Crystal	Case	Functional	Remark	Adsorption energy E_ads before reaction (negative = exothermic) [eV]	Energy change on forming the product from the separated reactants [eV]
α-cristobalite SiO2(101) surface with 4.9 NH2 groups per nm²	etch step (*O)3SiF + HF(g) → (*O)2SiF2 + *OH (HF breaking the Si-O back bond, with a neighbouring group of the surface as the proton's relay), 1.63 nm² cell	HSE06-D3(BJ)//r²SCAN+rVV10 with a CCSD(T) cluster correction	not checked against measurements; the surface is metastable, as it has a lower form	-0.61	-0.24